First-principles data

Task: estimate the r2SCAN+U result for BaTi8O16 in P-1.
Answer: mean Bader charge on barium atoms 1.73 e, mean Bader charge on titanium atoms 2.31 e and mean Bader charge on oxygen atoms -1.26 e

Task: estimate the DFT-r2SCAN result for orthorhombic Y₅Ni₂Al₃ in Cmcm.
Answer: mean Bader charge on yttrium atoms 1.30 e, mean Bader charge on nickel atoms -2.31 e and mean Bader charge on aluminum atoms -0.62 e